interstitial silicon just below the rhodium (111) surface, Si areal density 1.8 nm⁻², energetically preferred site between 2.15 and 4.3 Å deep by rev-vdW-DF2 (remark: metastable, as a structure with a displaced host atom lies lower) => z(Si) − z(top atoms of clean surface) -3.11 Å, distance from the silicon atom to its nearest rhodium neighbor 2.20 Å, Bader charge on Si 1.78 e
Si in place of one Mo atom 4.6 Å below the Si-terminated hexagonal MoSi2(10-11) surface by rev-vdW-DF2 => z(Si) − z(top atoms of clean surface) -4.20 Å, Si displacement from the ideal lattice site 0.66 Å, Si–Si separation to the closest silicon atom 2.42 Å, distance from the silicon atom to its nearest molybdenum neighbor 2.69 Å, Bader charge on Si -0.04 e, largest atomic displacement in the host lattice 0.33 Å
one silicon atom incorporated on the tantalum sublattice of Al3Ta at 4.0 Å below the aluminum-terminated (110) face, off-site relaxation of Si by rev-vdW-DF2 => z(Si) − z(top atoms of clean surface) -2.64 Å, Si displacement from the ideal lattice site 1.33 Å, distance from the silicon atom to its nearest aluminum neighbor 2.53 Å, distance from the silicon atom to its nearest tantalum neighbor 2.96 Å, Bader charge on Si -1.55 e, largest atomic displacement in the host lattice 0.94 Å
Si-doped stepped Mo(321) (one dopant atom on the Mo site 2.3 Å below the surface) by rev-vdW-DF2 => z(Si) − z(top atoms of clean surface) -2.37 Å, Si displacement from the ideal lattice site 0.06 Å, distance from the silicon atom to its nearest molybdenum neighbor 2.60 Å, Bader charge on Si -0.27 e, largest atomic displacement in the host lattice 0.13 Å
Si in place of one Cu atom in the top plane of the Cu(111) surface by rev-vdW-DF2 => z(Si) − z(top atoms of clean surface) 0.04 Å, Si displacement from the ideal lattice site 0.04 Å, distance from the silicon atom to its nearest copper neighbor 2.53 Å, Bader charge on Si 0.04 e, largest atomic displacement in the host lattice 0.03 Å
interstitial silicon just below the tantalum (110) surface, Si areal density 1.6 nm⁻², energetically preferred site between 2.15 and 4.3 Å deep by rev-vdW-DF2 (remark: metastable, as a structure with a displaced host atom lies over 1 eV lower) => z(Si) − z(top atoms of clean surface) -3.34 Å, distance from the silicon atom to its nearest tantalum neighbor 2.33 Å, Bader charge on Si -0.99 e
Si in place of one Ru atom 4.6 Å below the Ru(10-10) surface by rev-vdW-DF2 => z(Si) − z(top atoms of clean surface) -4.62 Å, Si displacement from the ideal lattice site 0.03 Å, distance from the silicon atom to its nearest ruthenium neighbor 2.63 Å, Bader charge on Si 0.37 e, largest atomic displacement in the host lattice 0.03 Å
antisite silicon on the nickel sublattice of NiSi at 0.1 Å depth from the Ni/Si-terminated (010) surface, lattice parameters b < a < c by rev-vdW-DF2 => z(Si) − z(top atoms of clean surface) 0.22 Å, Si displacement from the ideal lattice site 0.34 Å, distance from the silicon atom to its nearest nickel neighbor 2.30 Å, Si–Si separation to the closest silicon atom 2.41 Å, Bader charge on Si 0.19 e, largest atomic displacement in the host lattice 0.95 Å